| Compound | Space group | System | Functional | Remark | Result |
|---|---|---|---|---|---|
| WTaN<sub>2</sub> | Imm2 | - | GGA-PBE | - | D(E) averaged from about 0.2 eV below to about 0.2 eV above E<sub>F</sub> 0.353 states/eV per atom; average Fermi velocity 5.374 10⁵ m/s |
| Sn<sub>4</sub>Cu<sub>3</sub>Au (010) | C2/m | t<sub>film</sub> = 4.2 Å | RPBE | doubtful | D(E) averaged from about 0.2 eV below to about 0.2 eV above E<sub>F</sub> 0.361 states/eV per atom |
| AcH<sub>2</sub> (111) | Fm-3m | t<sub>film</sub> = 10.1 Å | r²SCAN+rVV10 | - | D(E) averaged from about 0.2 eV below to about 0.2 eV above E<sub>F</sub> 0.197 states/eV per atom |
| MoNbAs<sub>2</sub> | P2<sub>1</sub>/m | - | GGA-PBE | - | D(E) averaged from about 0.2 eV below to about 0.2 eV above E<sub>F</sub> 0.582 states/eV per atom |